First-principles data

Co5V7H10 (space group #123), double counting: fixed, bands: r2scan, kelvin: 600 by r²SCAN+DMFT at 600 K with a fixed double counting, paramagnetic -> energy gap from paramagnetic DMFT 0.0 eV, largest screened local moment along one axis from paramagnetic DMFT 0.93 μ_B, highest DMFT-calculated instantaneous local moment along the quantization axis 1.89 μ_B